{"compound": "amorphous In-Zn-O with In:Zn = 5:1", "system": "O atom (bonded to 4 In; 3.56 Å from the defect) at an O vacancy holding two H (charge +2; as one H on metal and a hydroxyl; the missing O was bonded to 3 In; nearest metals In at 1.9 Å, In at 2.2 Å, In at 2.7 Å, In at 3.1 Å and In at 3.3 Å)", "method": "LAK on r²SCAN geometries", "remark": "such values missed their lab check; a learned potential made the glass", "quadrupole coupling C_Q of ¹⁷O [MHz]": 1.77}
{"compound": "β-silicon nitride", "system": "magnesium incorporated on the silicon sublattice adjacent to boron incorporated on the silicon sublattice, spin-1/2 center with charge 0 and roughly C1 symmetry", "method": "PBEsol on HSE06 geometries", "net spin on all the B atoms [electrons]": 0.00, "net spin on all the Mg atoms [electrons]": 0.00, "net spin on all the N atoms [electrons]": 0.93, "net spin on all the Si atoms [electrons]": 0.06}
{"compound": "the reaction CH3OH* → CH3* + OH* on Ru(10-15) precovered with 1.2 chd per nm²", "system": "1.69 nm² cell, chd: 1,3-cyclohexadiene", "method": "rev-vdW-DF2", "C-O distance in the transition state (breaking bond) [Å]": 1.89, "magnitude of the transition state's imaginary frequency (rigid slab) [cm-1]": 600, "net Bader charge on the adsorbate in the transition state [e]": -0.20, "zero-point correction to the forward barrier [eV]": -0.14}
{"compound": "aluminum nitride (AlN)", "system": "native nitrogen interstitial, spin-polarized, total moment 2 μB at charge state +1 and 1 μB at charge state 0", "method": "r²SCAN + one-dimensional multiphonon theory with HSE06 coupling", "remark": "from an extrapolated curve; other routes probably dominate; such values missed their lab check badly, and real capture can be far faster", "direct multiphonon capture cross-section at 300 K (electron capture at charge +1) [cm²]": 4.2e-22}
{"compound": "HfO2(-111) (monoclinic, hydroxylated, terminal OH 2.3/nm², bridging OH 2.3/nm²)", "system": "band of the rock of CH3 bonded to Si (mixed with the antisymmetric Si-C stretch of CH3 bonded to Si; the lower in wavenumber of 2 such; 2 modes per cell) at the reacting site after the step O-H* + SiMe3(NMe2) → O-SiMe3* + HNMe2, lateral cell size 1.3 nm²", "method": "PBEsol", "remark": "such values missed their lab check in r2SCAN+rVV10; the product may have lower forms", "harmonic wavenumber (intensity-weighted mean) [cm-1]": 724}
{"compound": "4H-SiC", "space_group": "P63mc", "system": "As on Si's site next to Mg on Si's site, 4H polytype, charge +1, spin 1, on the hexagonal site of Si and the quasi-cubic site of Si, about Cs symmetry, nucleus: Mg with 4 C at 2.07 to 2.13 Å, part of the defect, 2.13 Å from the atom with the most spin", "method": "PBEsol on HSE06 geometries", "quadrupole coupling eQVzz/h of ²⁵Mg [MHz]": -7.68, "net spin on the atom (in its Voronoi cell) [electrons]": 0.083}
{"compound": "BaZrO3 perovskite with 2 In on Zr sites and 1 oxygen vacancy per 8 f.u.", "system": "most stable configuration found, relaxed to zero stress, Pmm2, a_pc ≤ b_pc ≤ c_pc, single-domain at 0 K, fixed strain", "method": "PBEsol", "remark": "the same calculation in r2SCAN+rVV10 missed its lab check; the cell is polar, so this may be a frozen ferroelectric's response", "mean static permittivity": 40.9, "static permittivity along a": 37.8, "static permittivity along b": 47.5, "static permittivity along c": 37.2}
{"compound": "anatase TiO2 with 2 Y for Ti and 1 Mo for Ti in 16 formula units", "system": "lowest arrangement found, stress-free, space group P1, the ideal anatase cell's axes a ≤ b", "method": "PBEsol on r²SCAN+rVV10 geometries", "remark": "not checked against measurements", "mean Born effective charge of Ti along a [e]": 6.24, "mean Born effective charge of Ti along b [e]": 6.14, "mean Born effective charge of Ti along c [e]": 5.30, "mean Born effective charge of Mo along a [e]": 7.57, "mean Born effective charge of Mo along b [e]": 6.73, "mean Born effective charge of Mo along c [e]": 7.17}
{"compound": "molybdenum disulphide (MoS2)", "system": "sulfur recoil atom, 2H phase, Mo coordination 3, 150 atoms, 0 K, r2SCAN+rVV10 a and c, Miller-Bravais recoil direction [-1 0.04 0.96 0.42], 4° from the nearest bond, impact parameter 0.2 Å relative to the Mo atom 2.4 Å ahead", "method": "r²SCAN molecular dynamics", "remark": "not checked against measurements", "threshold displacement energy (for any lasting damage) [eV]": 23.7, "threshold displacement energy (for a Frenkel pair, not necessarily of the struck atom) [eV]": 23.7}
{"compound": "Mg-Mo co-doped wurtzite AlN with 6.25% Mg and 2.08% Mo on the cation sites", "system": "stress-free, single Al44Mg3MoN48 special quasirandom structure, collective polarization reversal through the hexagonal-BN-like intermediate", "method": "r²SCAN+rVV10", "mean travel of the anions relative to the cations [Å]": 1.165, "effective charge of an anion over its travel [e]": -2.99}
{"compound": "a shorted capacitor of polar (Pca21) ZrO2 (111) between Ru(0001) electrodes", "system": "6 cation planes thick, hcp Ru strained to fit the film, abrupt single-domain model, polarization counted from cubic fluorite, polarized from bottom to top, with one O vacancy just under cation plane 6 from the bottom (by its place in the cubic fluorite), on a site that is threefold in the bulk, one per 46 Å², neutral cell", "method": "PBEsol with a finer k-mesh on r²SCAN+rVV10 geometries", "remark": "not checked against measurements", "vacancy formation energy (relative to O2 at 0 K, uncorrected) [eV]": 4.49}
{"compound": "clean Co(0001)", "system": "C atom (bonded to 3 H and C; one of 3 alike) of intact adsorbed NEt3, θ = 1.19 nm⁻²", "method": "r²SCAN on r²SCAN+rVV10 geometries", "Bader charge of C (ground state) [e]": 0.01, "range of the initial-state C 1s shifts over the like atoms (highest less lowest) [eV]": 0.14}
{"compound": "the aqueous cleavage of the Si-Ge bond of SiH(GeH3)(OH)-GeH3 (a cluster model of SiGe) by OH⁻ with N(CH3)4⁺", "system": "3 further explicit waters, etchant at 1 mol/L, its parts already together, associative path", "method": "LC-ωPBE-D3(BJ)/SMD//B3LYP-D4", "remark": "this method missed its lab check", "Gibbs energy of the reactant complex relative to the separated reactants (25 °C) [kJ/mol]": -21.2, "Gibbs energy of the first transition state relative to the separated reactants (Si-O forms, 25 °C) [kJ/mol]": 43.1, "Gibbs energy of the first intermediate relative to the separated reactants (adduct, 25 °C) [kJ/mol]": 12.8, "Gibbs energy of the second intermediate relative to the separated reactants (with the bond broken and a new group on the center, 25 °C) [kJ/mol]": -15.1, "Gibbs energy of the third transition state relative to the separated reactants (H transfer, 25 °C) [kJ/mol]": -10.5, "Gibbs energy of the product complex relative to the separated reactants (25 °C) [kJ/mol]": -84.5}
{"compound": "amorphous Ga-Zn-O with Ga:Zn = 1:2", "system": "O atom (bonded to 1 Ga and 2 Zn at 1.80 to 1.94 Å), sample 7, generated by quenching, no defect introduced", "method": "HSE06 on r²SCAN geometries", "remark": "such values missed their lab check; a learned potential made the glass", "quadrupole coupling C_Q of ¹⁷O [MHz]": -3.77}
{"compound": "amorphous HfAl2O5", "system": "reaction Al-O + H2 → Al-H + H-O of one molecule with one Al-O bond, at one 1.79 Å bond picked as typical, with the attacked Al bonded to 4 O, and the leaving O to 1 Al and 2 Hf at angles of 120° and 128° to the bond", "method": "PBE0-D3(BJ) on r²SCAN+rVV10 geometries", "remark": "the same calculation in r2SCAN+rVV10 missed its lab check on reaction energies; a learned potential made the glass; other bonds change too; the search is unsure in glasses with a metal; the attacked bond doesn't fully break", "reaction energy (from the free gas and the empty glass, negative if favourable) [eV]": 1.78}
{"compound": "reaction HF + Si(OH)3(CH2Si(OH)3) → Si(OH)3(CH3) + SiF(OH)3 in aqueous solution", "system": "pure water as a continuum only, non-dissociated solutes at 1 mol/L", "method": "DLPNO-CCSD(T)/CBS//B3LYP-D4 plus ωB97M-V/SMD solvation", "remark": "checked against only a few measurements; the continuum hydrates HF too weakly", "Gibbs energy of reaction at 25 °C [kJ/mol]": -129.5}
{"compound": "ceria (cerium dioxide)", "space_group": "Fm-3m", "system": "oxygen vacancy defect adjacent to scandium incorporated on the cerium sublattice, defect charge of +1", "method": "r2SCAN", "Bader charge of Ce (one atom 4.7 Å from the defect's centre) [e]": 2.39, "Bader charge of Ce (one atom 4.8 Å from the defect's centre) [e]": 2.39, "Bader charge of Ce (mean over 3 atoms 4.9 Å from the defect's centre) [e]": 2.39, "Bader charge of Ce (one atom 5.6 Å from the defect's centre) [e]": 2.39, "Bader charge of Ce (one atom 5.7 Å from the defect's centre) [e]": 2.39}
{"compound": "S on Si's site with added H near the interface of pseudomorphic Si0.75Ge0.25 on Si(001)", "system": "3.4 Å into the Si from interface 1", "method": "HSE06", "remark": "one site in one model; not checked against measurements", "binding energy (positive if bound) relative to a free H atom (charge +1 before and after) [eV]": 2.54, "binding energy (positive if bound) relative to a free H atom (charge 0 before and after) [eV]": 2.43, "binding energy (positive if bound) relative to a free H atom (Fermi level at the VBM of Si0.75Ge0.25) [eV]": 2.31, "binding energy (positive if bound) relative to a free H atom (Fermi level at mid-gap of Si0.75Ge0.25) [eV]": 2.54, "binding energy (positive if bound) relative to a free H atom (Fermi level at the CBM of Si0.75Ge0.25) [eV]": 2.43}
{"compound": "clean Ta(110)", "system": "ordered monolayer of the amine C10H6F17N (R-NH2 → RNH2*, R = 1H,1H,2H,2H-perfluorodecyl), coverage 3.26 molecules nm⁻², 1 per surface cell", "method": "r²SCAN+rVV10 on rev-vdW-DF2 geometries", "remark": "not checked against measurements", "reaction energy per molecule (from the uncoated surface and the gas, negative if favourable) [eV]": -1.96, "work function of the uncoated surface [eV]": 4.99}
{"compound": "amorphous Ga-Zn-O with Ga:Zn = 5:1", "system": "Ga atom (neighbours O at 1.89, 1.91, 1.93 and 2.09 Å; H at 1.62 Å; nearest metal Ga at 3.08 Å; 1.62 Å from the defect) at interstitial H (charge -1; as H on metal; nearest metals Ga at 1.6 Å, Ga at 2.3 Å, Ga at 2.8 Å, Ga at 2.9 Å and Zn at 3.0 Å)", "method": "LAK ΔSCF on r²SCAN geometries", "remark": "not checked against measurements; a learned potential made the glass; usually not the lowest form at this charge; without the cell's charged background, about 0.2 eV higher per unit of positive charge", "core-level Ga 2p binding-energy shift (relative to its element's mean in the defect-free film) [eV]": -0.43}
{"compound": "wurtzite ZnO", "space_group": "P63mc", "system": "vacancy of Zn next to interstitial H, net spin 1 μB at charge 0 and 0 μB at charge -1", "method": "DD-r²SCAN", "remark": "the carrier changes its orbital on the way; such barriers missed their lab check, and real ones can be far lower", "classical capture barrier from the configuration-coordinate curves (electron capture at charge 0) [eV]": 0.31, "Marcus capture barrier (electron capture at charge 0) [eV]": 0.51, "Marcus capture barrier (hole capture at charge -1) [eV]": 0.03}
{"compound": "a-SiO2 (normal density, bond-switching model)", "system": "one Cl2 molecule", "method": "rev-vdW-DF2 on r²SCAN+rVV10 geometries", "remark": "not checked against measurements; the glass is a bond-switching model", "barrier to permeation (highest point of the easiest path through the glass, relative to the free gas, median over 5 cells) [eV]": 1.61, "barrier to diffusion (highest point of the easiest path through the glass, relative to the lowest site, median over 5 cells) [eV]": 1.91}
{"compound": "HZO (HfZrO4)", "space_group": "Pc", "system": "hydrogen in an interstitial position adjacent to yttrium incorporated on the hafnium sublattice, polar orthorhombic phase, Hf and Zr in alternate (001) planes, charge -1, spin 1/2, about C1 symmetry, nucleus: Y with 7 O at 2.16 to 2.38 Å and 1 H at 2.41 Å, part of the defect, 3.39 Å from the atom with the most spin", "method": "r²SCAN on HSE06 geometries", "remark": "this charge is never the stable one", "net spin on the atom (in its Voronoi cell) [electrons]": 0.020}
{"compound": "single Hf atom adsorbed at the B step edge (triangular microfacet) of Ti(0001)", "method": "transition-state theory on RPBE with PBEsol's prefactor", "remark": "the same calculation in r2SCAN+rVV10 missed its lab check on barriers; the adatom is metastable, as it's lower once it enters or rearranges the surface; the prefactor is assumed, and may be tenfold off", "rate per path of descending the step by exchange (25 °C) [s⁻¹]": 190000, "rate per path of descending the step by exchange (100 °C) [s⁻¹]": 4.8e+06, "rate per path of descending the step by exchange (250 °C) [s⁻¹]": 1.8e+08, "rate per path of descending the step by exchange (400 °C) [s⁻¹]": 1.4e+09}
{"compound": "amorphous In-Ga-Zn oxide (In:Ga:Zn = 3:2:1)", "system": "Ga atom (bonded to 4 O; 2.51 Å from the defect) at interstitial H (charge -1; as a hydroxyl; nearest metals Ga at 2.3 Å, Ga at 2.5 Å, In at 2.6 Å, In at 3.1 Å and In at 3.2 Å)", "method": "HSE06 on r²SCAN geometries", "remark": "such values missed their lab check; a learned potential made the glass; metals trap two of the electrons, and in HSE06 such forms are almost never as stable as charge +1; includes a lasting rearrangement of the glass", "quadrupole coupling C_Q of ⁷¹Ga [MHz]": 19.4}
{"compound": "bare buckled-dimer Ge(100)-p(2×2) surface", "system": "band of the symmetric C-H stretch of CH3 bonded to N (the higher in wavenumber of 2 such; 2 modes per cell) at the reacting site after the step Hf(NEtMe)4 → Hf(NEtMe)3* + NEtMe*, lateral cell size 1.3 nm²", "method": "r²SCAN+rVV10", "remark": "the product may have lower forms", "harmonic wavenumber of the band's lowest mode [cm-1]": 2976, "harmonic wavenumber of the band's highest mode [cm-1]": 2985}
{"compound": "CCHCHCHC* dissociation into CHCHCHC* and C* on Rh(100)", "method": "RPBE//rev-vdW-DF2", "activation barrier from the adsorbed reactant [eV]": 1.15}
{"compound": "aqueous [Sn(C2H7NO)(OH)(H2O)]⁺ ion", "system": "distorted seesaw, singlet, ligand bound by 1 alcohol OH and 1 amine N, protonated at coordinated alcohol O; ligand, in any protonation state: ethanolamine", "method": "B3LYP-D4/C-PCM with no outer waters", "highest harmonic wavenumber [cm-1]": 3821}
{"compound": "In-Ga-Zn oxide (amorphous, 2:1:2 metal atomic ratio)", "system": "Ga atom (bonded to 5 O at 1.91 to 2.00 Å), sample 7, generated by quenching, no defect introduced", "method": "r2SCAN", "remark": "such values missed their lab check; a learned potential made the glass", "quadrupole coupling C_Q of ⁷¹Ga [MHz]": 17.0, "field-gradient asymmetry η": 0.86}
{"compound": "Al(hfac)Cl2 adsorbed on Al/Cu-terminated η2-CuAl(001) (axes b < c < a)", "system": "hfac: hexafluoroacetylacetonate", "method": "rev-vdW-DF2", "remark": "this method missed its lab check", "adsorption energy (negative if bound) [eV]": -3.14, "formation energy (against Al(s), HCl(g), H2O(g), CH4(g), HF(g) and H2(g)) [eV]": 2.65}
{"compound": "amorphous In-Zn oxide (In:Zn = 1:5)", "system": "O atom (bonded to 2 In and 2 Zn; 2.83 Å from the defect) at an O vacancy holding one H (charge +1; as H on metal; the missing O was bonded to 1 In and 3 Zn; nearest metals Zn at 2.1 Å, Zn at 2.2 Å, Zn at 2.4 Å, In at 2.4 Å and Zn at 3.1 Å)", "method": "r2SCAN", "remark": "not checked against measurements; a learned potential made the glass; without the cell's charged background, about 0.2 eV higher per unit of positive charge; with the core hole its sign may differ", "initial-state O 1s binding-energy shift (relative to its element's mean in the defect-free film) [eV]": 0.76, "initial-state O 1s binding-energy shift (relative to the same atom without the defect) [eV]": 0.22}
{"compound": "In-Ga-Zn oxide (amorphous, 2:3:1 metal atomic ratio)", "system": "O atom (bonded to 1 In and 2 Ga at 1.83 to 2.40 Å), sample 4, generated by quenching, no defect introduced", "method": "HSE06 on r²SCAN geometries", "remark": "such values missed their lab check; a learned potential made the glass", "quadrupole coupling C_Q of ¹⁷O [MHz]": 4.37}